{"formula": "cubic diamond (carbon)", "case": "B-vacancy complex, charge -1, spin 1, about C3v symmetry, nucleus: B with 3 C at 1.57 Å, part of the defect, 2.58 Å from the atom with the most spin", "xc": "HSE", "remark": "in a test radical the isotropic part was over 25% off the all-electron value", "isotropic ¹¹B hyperfine coupling constant [MHz]": -11.9, "b(¹¹B) (A∥ = a + 2b) [MHz]": -1.98}
{"formula": "NH₃ on the AlN(0001) surface with 3/4 ML OH and 1/4 ML H₂O on the top Al atoms", "case": "non-dissociative adsorption, θ = 1.00 nm⁻²", "xc": "RPBE-D3//r2SCAN+rVV10", "remark": "not checked against measurements; the slab has an unscreened polarization field; the surface is metastable, as it has a lower form; at best metastable, as a reacted form is lower in r2SCAN+rVV10", "E_ads (negative for stable adsorption) [eV]": -0.43}
{"formula": "(1̄11)-oriented monoclinic ZrO₂ after surface hydroxylation (4.5 × 10¹⁴ OH/cm² in bridging sites)", "case": "surface Zr atom (bonded to 6 O, and to O of the adsorbate; 1.5 Å below the adsorbate-free surface's top heavy atom) beside the adsorbed product of the step O-Zr(NEtMe)3* + H2O → O-Zr(NEtMe)2(OH)* + HNEtMe (earlier: Zr(NEtMe)4 binds at O-H and loses NEtMe as HNEtMe), 0.75 nm⁻² coverage", "xc": "PBEsol ΔSCF on r2SCAN+rVV10 geometries", "remark": "its lab check passed, but had no case like this; its calibration, in a metal, may not carry over; the product may have lower forms; less sure for a transition metal in a compound", "Zr 3d5/2 binding energy (referenced to the vacuum level of the adsorbate-free surface, calibrated to one measured line) [eV]": 185.78}
{"formula": "polar orthorhombic (Pca21) HfO2 with Pb on 6.25% of the cation sites and compensating vacancies on 3.12% of the O sites", "case": "stress-free, one quasi-random Hf30Pb2O62 cell, lowest unconstrained path found for polarization reversal in 32 formula units", "xc": "r2SCAN+rVV10", "remark": "not checked against measurements", "ferroelectric switching energy barrier [meV per formula unit]": 30.4}
{"formula": "InGaZnO₄ (amorphous, low density, 4.75 g/cm³)", "case": "O atom (bonded to 1 In and 3 Zn at 1.96 to 2.15 Å), pristine structure from quench run 6", "xc": "r2SCAN with semicore states", "remark": "such values missed their lab check; a learned potential made the glass", "¹⁷O quadrupolar coupling constant C_Q [MHz]": -1.73}
{"formula": "alpha-quartz silica", "case": "Mg incorporated on the Si sublattice complexed with S incorporated on the O sublattice, charge +2, atom: Mg with 4 O at 1.88 to 2.10 Å and 1 Si at 2.62 Å, part of the defect", "xc": "r2SCAN ΔSCF", "remark": "such values missed their lab check, which had only other elements; the frozen core may make Mg's shifts 10 to 20% too large", "Mg 2p core-level binding energy shift relative to substitutional Mg on the Si site in charge state -2 [eV]": 7.22, "Mg 2p initial-state CLS vs. Mg_Si (q = -2) [eV]": 7.12, "final-state screening term in ΔE_B(Mg 2p) relative to Mg_Si(q = -2) [eV]": 0.10}
{"formula": "amorphous In-Ga-Zn oxide (In:Ga:Zn = 3:1:2)", "case": "O atom (bonded to 4 In; 2.51 Å from the defect) at an O vacancy holding one H (charge +1; as H on metal; the missing O was bonded to 4 In; nearest metals In at 2.0 Å, In at 2.3 Å, In at 2.4 Å, In at 2.4 Å and In at 3.4 Å)", "xc": "r²SCAN", "remark": "such values missed their lab check; a learned potential made the glass; the structure isn't a minimum in HSE06; includes a lasting rearrangement of the glass", "¹⁷O quadrupolar coupling constant C_Q [MHz]": 2.39, "asymmetry parameter η of the electric field gradient tensor": 0.77}
{"formula": "cubic Au (gold)", "sg": "Fm3̄m, No. 225", "case": "free-standing (111) slab, 1.43 nm thick,, [101̄] transport, 6 ML slab, 300 K", "xc": "PBEsol on rescaled r2SCAN geometries", "remark": "not checked against measurements", "width-normalised Sharvin conductance G_Sh/W [G₀/nm]": 17.1, "Sharvin conductance per unit cross section G_Sh/A [×10¹⁵ S/m²]": 0.939, "specific ballistic conductance (G/A) divided by its bulk value": 1.02, "CRTA conductivity divided by the bulk value at identical τ": 0.973}
{"formula": "pristine Cu(111)", "case": "reaction Ru(dmbd)(CO)3 → Ru(dmbd)(CO)2* + CO* (Ru(dmbd)(CO)3 = tricarbonyl(2,3-dimethylbutadiene)ruthenium) at a full inhibitor layer of butylphosphonic acid (bound by BuPO3H2 → PC4H10O3* + ½ H2; 5.4 per nm²), 1.48 nm² surface unit cell, gas-phase pressure of 10 Pa", "xc": "transition-state theory on optB88-vdW//r2SCAN+rVV10", "remark": "not checked against measurements; a surface atom is drawn up, over an unknown barrier; from a constrained structure, not a true saddle; the final products' energy is unknown; the inhibitors move aside, over an unknown barrier; with estimated vibrations", "log10(r_net / s⁻¹) per site at 150 °C, competing reactions neglected": -40.9, "log10(r_net / s⁻¹) per site at 250 °C, competing reactions neglected": -33.8, "log10(r_net / s⁻¹) per site at 350 °C, competing reactions neglected": -28.9}
{"formula": "4H-SiC", "sg": "P63mc", "case": "interstitial Si, in its lowest form at each charge", "xc": "r²SCAN", "remark": "not checked against measurements", "trace of the relaxation volume tensor for q = -2, E_F at the VBM [Å^3]": 21.4, "relaxation volume in charge state -2 with the Fermi level at the conduction band minimum [Å^3]": 20.6, "slope of defect formation energy vs. (001) biaxial tensile strain, charge state -2, Fermi level at VBM [meV/%]": -523, "strain derivative of the defect formation energy for uniaxial stress along [100] (tensile strain positive), charge state -2, E_F at the VBM, minimum over defect orientations [meV/%]": -308, "max. dE_f/dε over orientations (uniaxial stress ∥ [100], tensile ε > 0, q = -2, E_F = E_VBM) [meV/%]": -66}
{"formula": "pristine Ru(0001)", "case": "reaction RuCp2 → C10H9Ru* + H* (by C-H scission; RuCp2 = bis(cyclopentadienyl)ruthenium) at a full inhibitor layer of bis(dimethylamino)dimethylsilane (bound by SiMe2(NMe2)2 → SiC6H17N2* + ½ H2; 1.9 per nm²), 1.57 nm² supercell", "xc": "r2SCAN+rVV10", "remark": "an unconfirmed saddle; the inhibitors move aside, over an unknown barrier", "transition-state C–H distance (reacting atoms) [Å]": 1.57, "transition-state H–Ru distance (reacting atoms) [Å]": 1.62, "transition-state C–Ru distance (reacting atoms) [Å]": 2.10}
{"formula": "monoclinic hafnia", "sg": "P2₁/c, No. 14", "case": "Na incorporated on the Hf sublattice, net spin moment: 1 μB for charge 0, 0 μB for charge -1, metastable defect configuration for charge 0", "xc": "DD-r2SCAN + one-dimensional multiphonon theory with HSE06 coupling", "remark": "the host also self-traps holes; from an extrapolated curve; near or past the s-wave limit, so it only shows fast capture; such values missed their lab check badly, and real capture can be far faster", "hole capture cross section by direct multiphonon emission at 300 K for the defect in charge state -1 [cm²]": 5.7e-13}
{"formula": "pristine W(110)", "case": "reaction HfCp(OMe)3 → Hf(OMe)3* + C5H5* (HfCp(OMe)3 = (cyclopentadienyl)trimethoxohafnium), 1.13 nm² supercell", "xc": "rev-vdW-DF2//r2SCAN+rVV10", "remark": "r2SCAN+rVV10 missed its lab check on barriers", "activation barrier from the adsorbed state [eV]": 1.28, "energy of the transition state with respect to the separated reactants [eV]": -2.02}
{"formula": "CdS", "sg": "P63mc", "case": "I2 stacking fault on (0001), repeated every 47 Å", "xc": "HSE06 on r2SCAN geometries", "calculated narrowing of the energy gap E_g [eV]": 0.023, "valence-band offset relative to the perfect crystal (positive when the edge is higher) [eV]": 0.006, "CBM shift relative to the perfect crystal [eV]": -0.016, "calculated band gap of the unfaulted crystal [eV]": 2.194}
{"formula": "β-Si₃N₄ (0001) with surface densities of 6.0 nm⁻² for NH₂ and 6.0 nm⁻² for NH", "case": "C atom (bonded to 2 H, C and Zn; one of 2 alike) of intact adsorbed ZnEt2, 0.67 nm⁻² coverage", "xc": "r2SCAN+rVV10", "bond length d(C-H) [Å]": 1.10, "C–C bond length [Å]": 1.54, "bond length d(C-Zn) [Å]": 1.97, "perpendicular height above the outermost heavy atom of the adsorbate-free substrate [Å]": 2.4}
{"formula": "free pair of neutral carbon and palladium atoms", "case": "lowest potential curve found, separated-atom asymptote set to zero", "xc": "scalar-relativistic PBE0", "remark": "not checked against measurements", "interaction potential at an internuclear distance of 0.15 Å [eV]": 9086.3, "interaction potential at an internuclear distance of 0.2 Å [eV]": 5359.1, "interaction potential at an internuclear distance of 0.25 Å [eV]": 3377.1, "interaction potential at an internuclear distance of 0.3 Å [eV]": 2209.9, "interaction potential at an internuclear distance of 0.35 Å [eV]": 1501.1, "interaction potential at an internuclear distance of 0.4 Å [eV]": 1057.8}